Simulation summary

Compound  Space group  Case  Functional  Remark  Result
Mo  Im-3m  free-standing 0.89 nm thick (110) film, 4 atomic layers, 300 K, current along [001]  PBEsol + non-self-consistent spin-orbit coupling on rescaled r2SCAN geometries  not checked against measurements  width-normalised ballistic conductance for a chemical potential shift of -0.2 eV 18.3 G₀/nm; width-normalised ballistic conductance for a chemical potential shift of -0.1 eV 18.7 G₀/nm; width-normalised ballistic conductance for a chemical potential shift of +0.1 eV 20.7 G₀/nm; width-normalised ballistic conductance for a chemical potential shift of +0.2 eV 21.4 G₀/nm
Pt  Fm-3m, #225  self-supporting film (orientation (111), thickness 2.94 nm), conduction along [1-21] at 300 K, 13 atomic planes thick  GGA-PBEsol  not checked against measurements  ballistic conductance per unit width 67.6 G₀/nm; ballistic conductance per unit area 1.78 ×10¹⁵ S/m²; bulk-normalized ballistic conductance per area 0.823; relative conductivity σ/σ_bulk (constant-τ approximation, same τ for both) 0.701
W  Im-3m  free-standing 0.67 nm thick (110) film, 3 atomic layers, 300 K, current along [001]  r²SCAN  not checked against measurements  ballistic conductance per unit width 11.0 G₀/nm; ballistic conductance per unit area 1.27 ×10¹⁵ S/m²; bulk-normalized ballistic conductance per area 1.45; relative conductivity σ/σ_bulk (constant-τ approximation, same τ for both) 1.14
CoSi2  Fm-3m, #225  self-supporting film (orientation (110), thickness 0.75 nm), conduction along [001] at 300 K, 4 atomic planes thick  RPBE on rescaled r2SCAN geometries  not checked against measurements  width-normalised ballistic conductance for a chemical potential shift of -0.2 eV 6.40 G₀/nm; width-normalised ballistic conductance for a chemical potential shift of -0.1 eV 6.22 G₀/nm; width-normalised ballistic conductance for a chemical potential shift of +0.1 eV 6.90 G₀/nm; width-normalised ballistic conductance for a chemical potential shift of +0.2 eV 6.35 G₀/nm
MoP  P-6m2  free-standing 1.11 nm thick (0001) film, 7 atomic layers, both faces Mo-terminated, with 5.5 H atoms/nm² adsorbed in an ordered layer on the top face, 300 K, current along [11-20]  PBEsol on rescaled r2SCAN geometries  not checked against measurements  width-normalised ballistic conductance for a chemical potential shift of -0.2 eV 9.42 G₀/nm; width-normalised ballistic conductance for a chemical potential shift of -0.1 eV 9.77 G₀/nm; width-normalised ballistic conductance for a chemical potential shift of +0.1 eV 8.42 G₀/nm; width-normalised ballistic conductance for a chemical potential shift of +0.2 eV 6.98 G₀/nm
CoSi  P213, #198  self-supporting film (orientation (100), thickness 0.88 nm), 16 atomic layers, both surfaces Co/Si-terminated and cut 0.87 Å above the next Co/Si plane, T = 300 K, transport along the lower-conductivity in-plane <100> direction  PBEsol + non-self-consistent spin-orbit coupling on rescaled r2SCAN geometries  not checked against measurements; functionals differ widely on its moments  ballistic conductance per unit width 4.42 G₀/nm; ballistic conductance per unit area 0.390 ×10¹⁵ S/m²; bulk-normalized ballistic conductance per area 5.25; relative conductivity σ/σ_bulk (constant-τ approximation, same τ for both) 4.07
WC  P-6m2, #187  self-supporting film (orientation (0001), thickness 0.71 nm), 5 atomic planes, both outermost planes W, [11-20] transport at 300 K  PBEsol on rescaled r2SCAN geometries  not checked against measurements  ballistic conductance per unit width 5.76 G₀/nm; ballistic conductance per unit area 0.632 ×10¹⁵ S/m²; bulk-normalized ballistic conductance per area 2.08; relative conductivity σ/σ_bulk (constant-τ approximation, same τ for both) 1.99
AlIr  Pm-3m, #221  self-supporting film (orientation (110), thickness 1.06 nm), thickness: 5 atomic layers, top-side adsorbate: ordered F at 7.9 atoms/nm², temperature: 300 K, transport direction: [1-10]  RPBE on rescaled r2SCAN geometries  not checked against measurements  width-normalised ballistic conductance for a chemical potential shift of -0.2 eV 5.36 G₀/nm; width-normalised ballistic conductance for a chemical potential shift of -0.1 eV 5.09 G₀/nm; width-normalised ballistic conductance for a chemical potential shift of +0.1 eV 4.59 G₀/nm; width-normalised ballistic conductance for a chemical potential shift of +0.2 eV 3.99 G₀/nm
NiAl  Pm-3m  free-standing 0.72 nm thick (100) film, 5 atomic layers, both faces Al-terminated, 300 K, current along [010]  RPBE on rescaled r2SCAN geometries  not checked against measurements; a slightly lower magnetic state may exist  ballistic conductance per unit width 11.8 G₀/nm; ballistic conductance per unit area 1.26 ×10¹⁵ S/m²; bulk-normalized ballistic conductance per area 1.30; relative conductivity σ/σ_bulk (constant-τ approximation, same τ for both) 1.17
Rh  Fm-3m  free-standing 0.76 nm thick (100) film, 4 atomic layers, with 6.9 F atoms/nm² adsorbed in an ordered layer on the top face, 300 K, current along [001]  r²SCAN  not checked against measurements; magnetic here, unlike the bulk, perhaps spuriously; functionals differ widely on its moments  width-normalised ballistic conductance for a chemical potential shift of -0.2 eV 16.7 G₀/nm; width-normalised ballistic conductance for a chemical potential shift of -0.1 eV 15.5 G₀/nm; width-normalised ballistic conductance for a chemical potential shift of +0.1 eV 13.7 G₀/nm; width-normalised ballistic conductance for a chemical potential shift of +0.2 eV 13.1 G₀/nm
Ru  P63/mmc  free-standing 0.47 nm thick (10-10) film, 4 atomic layers, both faces Ru-terminated and cut 0.78 Å above the next layer, 300 K, current along [1-210]  RPBE on rescaled r2SCAN geometries  not checked against measurements  width-normalised ballistic conductance for a chemical potential shift of -0.2 eV 9.53 G₀/nm; width-normalised ballistic conductance for a chemical potential shift of -0.1 eV 8.94 G₀/nm; width-normalised ballistic conductance for a chemical potential shift of +0.1 eV 8.70 G₀/nm; width-normalised ballistic conductance for a chemical potential shift of +0.2 eV 7.18 G₀/nm
Cu  Fm-3m, #225  self-supporting film (orientation (111), thickness 1.24 nm), thickness: 6 atomic layers, top-side adsorbate: ordered F at 9 atoms/nm², temperature: 300 K, transport direction: [10-1]  r²SCAN  not checked against measurements  width-normalised ballistic conductance for a chemical potential shift of -0.2 eV 12.4 G₀/nm; width-normalised ballistic conductance for a chemical potential shift of -0.1 eV 13.2 G₀/nm; width-normalised ballistic conductance for a chemical potential shift of +0.1 eV 14.1 G₀/nm; width-normalised ballistic conductance for a chemical potential shift of +0.2 eV 14.6 G₀/nm
CuAl2  I4/mcm  free-standing 0.57 nm thick (110) film, 5 atomic layers, both faces Al-terminated and cut 1.35 Å above the next Al layer, with 4.9 F atoms/nm² adsorbed in an ordered layer on the top face, 300 K, current along [1-1-1]  PBEsol on rescaled r2SCAN geometries  not checked against measurements  width-normalised ballistic conductance for a chemical potential shift of -0.2 eV 4.33 G₀/nm; width-normalised ballistic conductance for a chemical potential shift of -0.1 eV 4.74 G₀/nm; width-normalised ballistic conductance for a chemical potential shift of +0.1 eV 5.32 G₀/nm; width-normalised ballistic conductance for a chemical potential shift of +0.2 eV 4.43 G₀/nm
NbAs  I41md, #109  self-supporting film (orientation (112), thickness 1.13 nm), asymmetric slab of 10 atomic layers, Nb-terminated top surface, T = 300 K, transport along [1-10]  r²SCAN  not checked against measurements; magnetic here, unlike the bulk, perhaps spuriously; functionals differ widely on its moments; very sensitive to the Fermi level  ballistic conductance per unit width 0.711 G₀/nm; ballistic conductance per unit area 0.0486 ×10¹⁵ S/m²; bulk-normalized ballistic conductance per area 0.865; relative conductivity σ/σ_bulk (constant-τ approximation, same τ for both) 0.198; percentage of ballistic conductance carried by majority-spin electrons 94 %
WSi2  I4/mmm, #139  self-supporting film (orientation (110), thickness 0.68 nm), thickness: 3 atomic layers, top-side adsorbate: ordered F at 5.6 atoms/nm², temperature: 300 K, transport direction: [1-10]  RPBE on rescaled r2SCAN geometries  not checked against measurements  width-normalised ballistic conductance for a chemical potential shift of -0.2 eV 3.25 G₀/nm; width-normalised ballistic conductance for a chemical potential shift of -0.1 eV 4.71 G₀/nm; width-normalised ballistic conductance for a chemical potential shift of +0.1 eV 4.91 G₀/nm; width-normalised ballistic conductance for a chemical potential shift of +0.2 eV 4.47 G₀/nm
TaAs  I41md, #109  self-supporting film (orientation (112), thickness 0.45 nm), asymmetric slab of 4 atomic layers, Ta-terminated top surface, T = 300 K, transport along [1-10]  PBEsol on rescaled r2SCAN geometries  not checked against measurements  width-normalised ballistic conductance for a chemical potential shift of -0.2 eV 2.63 G₀/nm; width-normalised ballistic conductance for a chemical potential shift of -0.1 eV 1.28 G₀/nm; width-normalised ballistic conductance for a chemical potential shift of +0.1 eV 0.924 G₀/nm; width-normalised ballistic conductance for a chemical potential shift of +0.2 eV 1.75 G₀/nm